Calculated properties

compound, symmetry, case, method, lowest ω_opt(Γ) (< 0 if imaginary) [cm-1]
Ni2In-type CaH2, P63/mmc, started as P63/mmc, PBEsol, 162.5